First-principles data

r2SCAN gives a Ti_Zr center (8-fold site) in MnSb3Zr5 in P63/mcm (1 in 20) a density of states N(E) averaged over approximately EF ± 0.4 eV of 0.677 states/eV per atom, a degree of spin polarisation around EF of -6.87 % and a maximum site-projected spin moment of 3.321 Bohr magnetons. PBEsol predicts that C3Lu4 in I-43d has a maximum phonon frequency at Γ (simulation cell) of 554.1 cm-1, a ν (Hill average) of 0.304, a vL (polycrystal) of 3.805 km s⁻¹, a shear sound speed (polycrystalline) of 2.021 km s⁻¹ and a Debye temperature from elastic constants of 271.4 K. EAM (force field) predicts that AgCu6 in R-3 has a cell volume per atom of 12.7 Å³/atom. r2SCAN gives C substituting for S (site 3 of 3) in hexagonal Ga2S3 in P61 (1 in 18) a lattice parameter a of 6.466 Å, a unit-cell edge length c of 18.07 Å, a mean dopant-site bond length (CN = 2) of 1.917 Å and a ΔV_atom/V_atom of -0.628 %. r2SCAN+D4 gives a (100)-oriented surface of AgCu2Mg in I-4m2 (7.7 Å film) a WF of 4.04 eV. PET-OMAD-S (machine-learned potential) gives Ag3Au2Mg2 in C2/m an incompressibility of 99 GPa. PBEsol predicts that a sheet of SnS2 has an ionization potential (IP) of 6.73 eV. HSE06 predicts that a S_N center (next to 1 Cr, 1 Ti and 4 W) in Cr2N2TiW in P4mm (1 in 8) has a density of states N(E) averaged over approximately EF ± 0.4 eV of 0.315 states/eV per atom. HSE06 predicts that a Li_Nb center in A15 Nb3Rh (1 in 24) has a ΔE_sub of 1.53 eV. HSE06 predicts that Cr3N in P6322 has a density of states N(E) averaged over approximately EF ± 0.2 eV of 0.629 states/eV per atom. r2SCAN gives Cu2TeS in P21 a density of states N(E) averaged over approximately EF ± 0.4 eV of 0.246 states/eV per atom. LDA predicts that a Sn_Sc center (site 2 of 3) in InN4Sc3 in Pmmn (1 in 12) (remark: doubtful: it includes the strain energy of another functional's geometry) has a ΔE_sub of 4.79 eV. HSE06 gives Ir3Mg2Zn6 in C2/m a calculated band-gap energy of 0.00 eV. MACE-MPA-0 (machine-learned potential) predicts that a Si_Sn center in Ge3Sn in R-3m (1 in 8) has a ΔE_sub of 0.09 eV. SevenNet-0 (machine-learned potential) gives a (010)-oriented surface of AgCa6Pd5 in Cmmm (14.9 Å film) a surface energy γ of 0.50 J/m2. r2SCAN gives a Ge_P center in Ag2CuPSe4 in I-4 (1 in 5) a lattice parameter a of 5.922 Å, a unit-cell edge length c of 10.70 Å, a mean dopant-site bond length (CN = 4) of 2.381 Å and a ΔV_atom/V_atom of 0.574 %. r2SCAN predicts that a V_Pd^{0} center in AlPd2Y2 in P4/mbm (30-atom cell, from the pure elements) has an energy of formation of 1.62 eV. BLYP predicts that Ti4Fe2Ir4Pd2Zn3Ga in Fmm2 has a density of states N(E) averaged over approximately EF ± 0.4 eV of 0.373 states/eV per atom. r2SCAN+SOC predicts that a V_Pt^{0} center (next to 6 Cu and 6 Pt) in Cu2Pt7 in P-31m (27-atom cell) has a density of states N(E) averaged over approximately EF ± 0.4 eV of 0.983 states/eV per atom. MACE-MPA-0+D3(BJ) (machine-learned potential) predicts that BaBi2B2O7 in R32 has a cell volume per atom of 14.7 Å³/atom. OFR2 predicts that Nb3Ta4W in P4/mmm has a density of states N(E) averaged over approximately EF ± 0.4 eV of 1.274 states/eV per atom. LDA gives a (110)-oriented surface of Al4NiZn in I41/amd (4.1 Å film) a calculated band-gap energy of 0.00 eV. HISS predicts that a Cr_W center (site 4 of 4) in SSe3W2 in P3m1 (1 in 12) has a calculated max. energy gap near EF of 1.232 eV and a calculated E_LUMO − E_HOMO of 1.232 eV. mBEEF gives Ti4PdPt3 in Fmm2 (remark: doubtful: it includes the strain energy of another functional's geometry) a formation enthalpy of -0.98 eV atom⁻¹.